{"compound": "Ag3AuTe2", "space_group": "I4132", "method": "r²SCAN+rVV10", "Wulff-shape surface energy Σγ_hkl A_hkl/ΣA_hkl [J/m^2]": 0.48, "flatness of the crystal's equilibrium form": 1, "crystal elongation from the Wulff construction": 1}
{"compound": "cubic Zr2C", "space_group": "Fd-3m", "system": "no spin", "method": "r2SCAN", "formation energy from the elements [eV per atom]": -0.74}
{"compound": "cubic Y₃AsTe₃", "space_group": "I4₁32, No. 214", "method": "r²SCAN+rVV10", "magnetic moment per atom [μ_B/atom]": 0.00}
{"compound": "monoclinic ZnCoP₂S₆", "space_group": "P2₁, No. 4", "method": "r²SCAN+rVV10", "atomic volume [Å³ per atom]": 19.4}
{"compound": "tetragonal Pt₅AgSn₂", "space_group": "P4/mmm, No. 123", "method": "r2SCAN", "crystal density [g/cm^3]": 16.54, "E_compound − E_competing phases [meV/atom]": 77, "cohesive energy [eV per atom]": 5.02, "DOS at E_F [per eV per atom]": 0.44}
{"compound": "orthorhombic PdS₂", "space_group": "Pbca, No. 61", "method": "rev-vdW-DF2", "magnetic moment per atom [μ_B/atom]": 0.00}
{"compound": "La11TcTe11S6I", "space_group": "Cm", "method": "r²SCANh", "remark": "the magnetic order is undecided", "magnetic moment per atom [μ_B/atom]": 0.03}
{"compound": "orthorhombic WPtSi₄(201) surface", "space_group": "Cmce, No. 64", "method": "r2SCAN", "work function Φ [eV]": 4.61}
{"compound": "orthorhombic Co₄IrPt₄", "space_group": "Cmcm, No. 63", "method": "r2SCAN", "largest atomic magnetic moment [μ_B]": 2.20, "spontaneous magnetization [T]": 1.01, "magnitude of the spin polarization at the Fermi level [%]": 45, "lowest energy among non-FM spin configurations, referenced to FM [meV per magnetic atom]": 36}
{"compound": "YCu3I6", "space_group": "P-31c", "method": "r2SCAN", "magnetic moment per atom [μ_B/atom]": 0.00}
{"compound": "orthorhombic BiScSnO₆", "space_group": "Pnc2, No. 30", "method": "r²SCAN+rVV10", "modulus of elasticity in shear [GPa]": 75, "Young's modulus E [GPa]": 195}
{"compound": "triclinic TiVO₄(OH)", "space_group": "P1̄, No. 2", "system": "(100) face", "method": "r²SCAN+U+rVV10", "surface formation energy [J/m^2]": 0.78}
{"compound": "trigonal Sr₃MnGe₂O₉", "space_group": "P3̄m1, No. 164", "method": "HSE06", "calculated VBM–CBM gap [eV]": 2.06}
{"compound": "Cu3Sc2AlO6", "space_group": "C2/m", "method": "HSE06", "calculated VBM–CBM gap [eV]": 3.54}
{"compound": "triclinic Cu₉O₁₀", "space_group": "P1̄, No. 2", "method": "r²SCAN+U+rVV10", "formation energy from the elements [eV per atom]": -0.71}
{"compound": "MgZnBeTe3", "space_group": "Cc", "method": "r²SCAN+rVV10", "atomic volume [Å³ per atom]": 27.6}